HSE06-D3(BJ)//r2SCAN+rVV10 with a ωB97M-V cluster correction run on Si(100)-(2×1), with one F on each dimer atom, etch step (*Si)2(*SiF)GeF + F(g) → (*Si)2GeF2 + *SiF• (F• breaking the Ge-Si dimer bond, from the Ge side; Ge in place of the reacting Si atom), 1.18 nm² cell (remark: not checked against measurements) finished: reaction energy from the separated reactants to the product = -3.06 eV
HSE06-D3(BJ)//r2SCAN+rVV10 run on amorphous HfO2 with 6.7 OH per nm², reaction O-H* + EtI → O-C2H5* + HI (EtI = iodoethane), 1.19 nm² cell (remark: not checked against measurements; one patch of a glass that a learned potential made) finished: reaction energy to the adsorbed products, relative to the separated reactants = -0.28 eV, reaction energy to the fully separated products, referenced to the separated reactants = 0.29 eV, desorption energy E_des of the gas-phase product = 0.57 eV
optB88-vdW//rev-vdW-DF2 run on chlorine transfer from adsorbed SiCl₃I to the Si-terminated TiSi(210) surface (b < c < a setting) to form adsorbed SiCl₂I (remark: not checked against measurements) finished: reaction energy with each species adsorbed separately = -1.79 eV
r2SCAN+rVV10 run on Rh(111) clean surface, reaction OH* → O* + H* (ligand's decomposition on a metal; following H2O → OH* + H), in-plane supercell area 0.99 nm² (remark: not checked against measurements; r2SCAN+rVV10's magnetism here may be an artefact) finished: E_rxn = -0.20 eV
RPBE//r2SCAN+rVV10 run on TiN (100), bare, reaction CH3S* → CH3* + S* at a full inhibitor layer of methanethiol (bound by MeSH → CH3S* + ½ H2; 6.2 per nm²), in-plane cell area 1.78 nm² (remark: r2SCAN+rVV10 missed its lab check on layers' densities and losses; the products may lie far above their lowest places) finished: reaction energy with products adsorbed = 1.22 eV
r2SCAN+rVV10//rev-vdW-DF2 run on the reaction Ru(acac)2(CO)2* → Ru(acac)(CO)2* + acac* on Al-terminated RuAl(100), acac: acetylacetonate (remark: this method puts whole depositions too far uphill) finished: reaction energy with each species adsorbed separately = -1.98 eV
RPBE//rev-vdW-DF2 run on reaction ScBr₂* + H* → ScBr* + HBr* on the Al/Sc-terminated Al₃Sc(111) surface (remark: this method puts whole depositions too far uphill) finished: reaction energy with each species adsorbed separately = 2.59 eV
r2SCAN+rVV10//rev-vdW-DF2 run on bond scission of adsorbed CH₂CHC(O)CHC that gives CHCHC(O)CHC* and H* on ruthenium (0001) (remark: not checked against measurements) finished: reaction energy with each species adsorbed separately = -0.27 eV
optB88-vdW//r2SCAN+rVV10 run on clean W(110) surface, reaction HfCl4 → HfCl3* + Cl* at a full inhibitor layer of dichlorodimethylsilane (bound by SiMe2Cl2 → SiC2H6* + 2 Cl*; 2.0 per nm²), in-plane cell area 1.48 nm² (remark: not checked against measurements; the inhibitors move aside, over an unknown barrier) finished: reaction energy to the adsorbed products, relative to the separated reactants = -0.85 eV
rev-vdW-DF2 run on reaction vtms* → Si(CH3)2(CHCH2)* + CH3* on Al-terminated θ-CuAl2(001), vtms: vinyltrimethylsilane, SiC5H12 (remark: not checked against measurements) finished: reaction energy with each species adsorbed separately = 0.14 eV
rev-vdW-DF2 run on bond scission of adsorbed CH₃CHI that gives CH₃CH* and I* on copper (111) (remark: not checked against measurements) finished: reaction energy with each species adsorbed separately = -0.70 eV
RPBE//rev-vdW-DF2 run on O loss from MoO(acac)* to give Mo(acac)* and O* on Mo(321), acac: acetylacetonate (remark: this method puts whole depositions too far uphill) finished: reaction energy with each species adsorbed separately = 0.39 eV
r2SCAN+rVV10//rev-vdW-DF2 run on the reaction Ni(acac)* → Ni* + acac* on Al/Ni-terminated NiAl(110) precovered with 6.4 O per nm², 0.94 nm² cell, acac: acetylacetonate (remark: this method puts whole depositions too far uphill; the surface itself rearranges; the search may have missed a lower arrangement of the layer) finished: reaction energy with each species adsorbed separately = 0.51 eV
HSE06-D3(BJ)//r2SCAN+rVV10 run on β-phase Si₃N₄ (0001) surface functionalized with OH at 6.0 groups/nm² and NH at 6.0 groups/nm², etch step (*N)SiF3 + HF(g) + NH3(g) → *NH + NH3(g) + SiF4(g) (HF breaking the last Si-N back bond, with NH3 as the proton's relay; once the site has reacted with 2 HF), A_cell = 1.50 nm² (remark: not checked against measurements; the surface is metastable, as it has a lower form) finished: E_rxn (non-interacting products minus non-interacting reactants) = -0.53 eV, ΔE on going from isolated reactants to isolated products at the preferred site among those tested = -0.64 eV, relative energy of the adsorbed product state (separated reactants = 0) = -1.50 eV, ΔE_des for removal of both gas-phase products = 0.97 eV
optB88-vdW//r2SCAN+rVV10 run on RuO₂ (110), bare, reaction aniline → NHPh* + H* (by N-H scission), in-plane cell area 1.18 nm² (remark: not checked against measurements; its electronic state is in doubt; r2SCAN+rVV10's magnetism here may be an artefact) finished: reaction energy to the adsorbed products, relative to the separated reactants = -2.36 eV
RPBE//rev-vdW-DF2 run on surface reaction MoO₂(NH₃)(ads) → MoO₂(NH₂)(ads) + H(ads) on the Mo/N-terminated (001) plane of β-Mo₂N (remark: this method puts whole depositions too far uphill) finished: reaction energy with each species adsorbed separately = -0.11 eV